Calculated properties

Task: estimate the hybrid DFT (HSE06) result for LuBiO3 in R-3.
Answer: calculated VBM–CBM gap 3.7 eV

Q: What does hybrid DFT (HSE06) give for Eu4CmO(BO3)3 in Cm, monoclinic?
A: The calculated VBM–CBM gap is 1.8 eV.

Task: estimate the hybrid DFT (HSE06) result for LiNbAs2O6 in C2, monoclinic.
Answer: calculated VBM–CBM gap 4.5 eV

Task: estimate the hybrid DFT (HSE06) result for KSmP2S6 in P21 (remark: 4f levels left out).
Answer: calculated VBM–CBM gap 3.6 eV

Task: estimate the DFT (r2SCAN) result for Cs3PbZn2F9 in P-3m1, trigonal.
Answer: calculated VBM–CBM gap 4.5 eV

Q: What does hybrid DFT (HSE06) give for ordered Ba0.5Ca0.5Te in R3m, rhombohedral?
A: The calculated VBM–CBM gap is 2.3 eV.

Task: estimate the r2SCAN+rVV10 result for C5H3AgBrNO3S in C2/c, monoclinic.
Answer: calculated VBM–CBM gap 2.6 eV

Task: estimate the hybrid DFT (HSE06) result for Ba2SeS in Pmmn.
Answer: calculated VBM–CBM gap 2.9 eV